crystal, symmetry, case, method, remark, result, measured
FeCoAs, P31m, "Co-site Ir, 1 in every 9 substituted", PBEsol+DMFT, -, maximum PM-phase persistent d-shell moment 2.081 Bohr magnetons; largest instantaneous d-shell magnetic moment 2.453 Bohr magnetons, -
Nb3TiC2Ge2, P3m1, "(11-20)-oriented surface, t_film = 7.9 Å", HSE06, doubtful: it includes the strain energy of another functional's geometry, specific surface energy 2.43 J m-2, -
Ta2WCN2, P1, "neutral vacant Ta site (6-fold site), pure-element reservoirs, 36-atom supercell", PBEsol, -, formation enthalpy 4.68 eV, -
rutile SnO2, -, "O-site Se, 6.25% Se-doped", HLE17, -, calculated largest energy gap near the Fermi level 0.651 eV; calculated energy of the lowest unoccupied state relative to the highest occupied state 0.651 eV, "undoped SnO2 (rutile, P42/mnm): band gap = 3.5 eV"
H2Cd2O3, -, "neutral vacant O site (6-fold site) in a sheet, pure-element reservoirs, 28-atom supercell", MACE-MPA-0 (machine-learned potential), -, formation enthalpy 2.94 eV, -
ZrTaNbMoS8, Pmm2, -, HSE06+D3(BJ), -, mean atomic volume 18.6 Å³/atom, -
TiRu2Si, -, "slab model of the (110) surface, t ≈ 15 Å, outermost Si atoms replaced with Pb", vdW-DF3-opt2, -, D(E) averaged from about 0.2 eV below to about 0.2 eV above E_F 0.467 states/eV per atom, -
Sn2Ge3Te5, Cm, "(010)-oriented surface, t_film = 8.5 Å", vdW-DF-cx, -, valence band maximum below the vacuum level 4.50 eV, -
ScCoCuSn, F-43m, "neutral vacant Cu site, 32-atom supercell", r2SCAN, -, DOS spin polarization near E_F -48.27 %; cell spin magnetic moment 11.07 Bohr magnetons; largest on-site spin moment 1.740 Bohr magnetons, -
LaVO4, P21/c, "La-site Ti, 1 in every 4 substituted", PBEsol, -, cell spin magnetic moment 1 Bohr magnetons; largest on-site spin moment 0.315 Bohr magnetons, -
HfNi6Si4, P-6m2, "neutral H in an interstitial position, pure-element reservoirs, 33-atom supercell", r²SCAN+rVV10, -, formation enthalpy 0.70 eV, -
Au4Cu5Zn, -, "slab model of the (100) surface, with a thickness of about 13 Å, orientation given in the ordered crystal's own axes", HSE06, -, vacuum work function 4.60 eV, -